When polar orthorhombic Pca2₁ HfO2 with Al on an Hf site paired with a vacant O site at the 180° domain wall on (100) (with the tetragonal pattern reversed and the polar layers in register, charge +1, defect at (0, 0, 0) and (0.25, -0.25, -0.25) of the non-polar parent's cell, 3-fold O site, one defect per 51 Å² of wall, wall moving with oxygen crossing the cation plane) is calculated with PBEsol on r²SCAN+rVV10 geometries (remark: not checked against measurements), the clean-wall barrier for an equal wall area is 0.103 eV.

When an O vacancy at the 180° domain wall on (010) in polar orthorhombic (Pca2₁) HfO2 (with the tetragonal pattern kept and the polar layers in register, at -1% biaxial strain across the polar axis, charge +2, defect at (0.25, 0.25, 0.25) of the non-polar parent's cell, 4-fold O site, one defect per 53 Å² of wall, wall moving with oxygen staying in its cation tetrahedron) is calculated with PBEsol on r²SCAN+rVV10 geometries (remark: not checked against measurements), the clean-wall barrier for an equal wall area is 0.182 eV.

When La in place of Hf paired with a vacancy of O at the 180° domain wall on (010) in polar orthorhombic (Pca21) HfO2 (with the tetragonal pattern reversed and the polar layers in register, which is locally Pbca, charge +1, defect at (0, 0, 0) and (0.25, -0.25, 0.25) of the non-polar parent's cell, 3-fold O site, one defect per 53 Å² of wall, wall moving with oxygen crossing the cation plane) is calculated with r²SCAN+rVV10 (remark: not checked against measurements), the clean-wall barrier for an equal wall area is 0.826 eV.

When an interstitial O at the 180° domain wall on (010) in polar orthorhombic (Pca21) Hf0.5Zr0.5O2 (with the tetragonal pattern kept and the polar layers in register, cations ordered in planes that alternate along c, charge -2, defect at (0, 0, 0.5) of the non-polar parent's cell, one defect per 53 Å² of wall, wall moving with oxygen staying in its cation tetrahedron) is calculated with r²SCAN+rVV10 (remark: not checked against measurements), the clean-wall barrier for an equal wall area is 0.141 eV.

We ran PBEsol on r²SCAN+rVV10 geometries on V_N at a (21-30) 180° domain wall in wurtzite AlN (an IDB* with a kink every 2½ cells, whose step moves those kinks, charge +3, one defect per 82 Å² of wall) (remark: not checked against measurements) and found that its clean-wall barrier for an equal wall area is 0.940 eV.